DFT results

Task: estimate the r2SCAN result for Y5Se6 (space group C2/m, #12).
Answer: formation enthalpy -2.15 eV per atom

Task: estimate the the study of doping limits (r2SCAN+rVV10, against HSE06's band edges) result for Al2CS (space group I-42d).
Answer: n-type doping limit below the CBM -0.78 eV and p-type dopability limit above the valence band edge 1.15 eV

Q: What does r2SCAN give for Ni2RhS4 (space group Imma)?
A: The magnetization M is 0.04 Bohr magnetons per atom.

Q: What does r2SCAN+DMFT at 600 K with a fixed double counting give for HfMnGe (space group P-62m, #189) (double counting: fixed, kelvin: 600)?
A: The magnetic-ion character at the poorer band edge in DMFT, set to 0 if gapless or if a wide band determines the gap is 0.00 %.

Q: What does RPBE give for a (001)-oriented surface of NiRhAs (space group P4/nmm, #129)?
A: The E_ads(O) from RPBE is 1.76 eV, the DFT-RPBE OH adsorption energy is 0.81 eV and the RPBE adsorption energy difference ΔE_O − ΔE_OH is 0.96 eV.

Task: estimate the PBEsol result for ZrPdSi (space group Pnma, #62).
Answer: formation enthalpy -1.09 eV per atom

Task: estimate the r2SCAN result for Ti4MoIr3 (space group I4/mmm, #139).
Answer: computed bandgap 0.00 eV

Task: estimate the r2SCAN result for an isolated Os solute atom in Ta2GaN (space group P63/mmc, #194).
Answer: dissolution energy of osmium 0.98 eV, enthalpy of dissolution per Os atom at saturation 1.82 eV and misfit volume of Os 1.7 Å³

Task: estimate the HSEsol result for Cs16Ag8Sc7InBr48 (space group Fm-3m, #225).
Answer: density ρ 4.65 g/cm^3 and energy relative to competing phases 4 meV atom⁻¹

Task: estimate the HSE06 result for Mg(ClO3)2·2H2O (space group P21/c).
Answer: computed bandgap 7.26 eV

Q: What does r2SCAN give for a (110)-oriented surface of NbMo (space group Pm-3m, #221)?
A: The surface energy σ is 2.76 J m⁻².

Q: What does r2SCAN give for La2In (space group P-6m2, #187)?
A: The magnetization M is 0.00 Bohr magnetons per atom.

Task: estimate the r2SCAN+rVV10 result for Cd3TeS2 (space group Fdd2).
Answer: flatness of the equilibrium crystal shape 1.066

Q: What does r2SCAN+rVV10 give for bismuth scandate (space group C2/c, #15)?
A: The compression modulus is 103 GPa.

Q: What does a fit to the RPA's screening (on r2SCAN's bands) give for α-Al2O3 (space group R-3c)?
A: The screening parameter μ is 1.52 Å⁻¹.

Task: estimate the HSEsol result for LiTlZn14Ti16O48 (space group R3, #146).
Answer: volume 10.0 Å3/atom

Q: What does r2SCAN give for the (111) surface of La5Au2 (space group C2/c) (remark: perhaps lowered by a distortion)?
A: The surface energy σ is 0.86 J m⁻².

Task: estimate the r2SCAN result for a (21-30)-oriented surface of dizirconium silicide (space group P-62m, #189).
Answer: surface energy σ 2.06 J m⁻²

Q: What does the study of adsorption in HSE06 (starting from r2SCAN's structures) give for a (101)-oriented surface of Nd3MoO7 (space group P212121, #19)?
A: The adsorption energy E_ads of CO calculated with the HSE06 hybrid functional is -1.20 eV.

Task: estimate the derived from HSE06, and from the study of doping limits (r2SCAN+rVV10, against HSE06's band edges) result for Sc2TeS2 (space group Immm, #71).
Answer: energy difference between the n-type and p-type doping limits 1.36 eV

Task: estimate the r2SCAN result for TiCu3 (space group P4/nmm, #129).
Answer: E_form of the lowest-energy stoichiometric antisite pair 0.59 eV

Task: estimate the optB86b-vdW result for AsSe2 (space group C2, #5).
Answer: volume 25.1 Å3/atom

Q: What does r2SCAN give for HfTaN (space group P-3m1, #164)?
A: The compression modulus is 241 GPa.

Task: estimate the HSE06 result for Cd2ZnSe2S (space group Cmc21, #36).
Answer: computed bandgap 2.03 eV